Simulation summary

SrRuGe3 (#107) by PBEsol => lowest optical phonon at the zone centre (negative if imaginary) 102.9 cm⁻¹, resistivity from phonons at 300 K (in the basal plane) 43.62 μΩ cm, resistivity from phonons at 300 K (along c) 50.01 μΩ cm, electron-phonon coupling constant λ 0.624, electrons' mean free path at 300 K 4.011 nm
Ir2PtNi (I-4m2), +1.5% biaxial strain in the (001) plane, other dimensions held by r2SCAN => lowest optical phonon at the zone centre (negative if imaginary) 130.4 cm⁻¹
Be2PN3 (Cmc21), at 10 GPa by r2SCAN => lowest optical phonon at the zone centre (negative if imaginary) 333.3 cm⁻¹, mean electronic relative permittivity 4.329, long-wavelength refractive index (mean over directions) 2.081
Cs2LaBiSe4 (#10) by r2SCAN => lowest optical phonon at the zone centre (negative if imaginary) 18.15 cm⁻¹, mean electronic relative permittivity 6.121, long-wavelength refractive index (mean over directions) 2.474
BiAlF6 (R-3), at 16 GPa by PBEsol => lowest optical phonon at the zone centre (negative if imaginary) 75.57 cm⁻¹
Al3N2P (#156) by PBEsol => lowest optical phonon at the zone centre (negative if imaginary) 114.7 cm⁻¹
TiTaSb (#139) by SevenNet-0 (machine-learned potential) => lowest optical phonon at the zone centre (negative if imaginary) 57.65 cm⁻¹
GaAlNSb (#26) by r2SCAN => lowest optical phonon at the zone centre (negative if imaginary) 55.25 cm⁻¹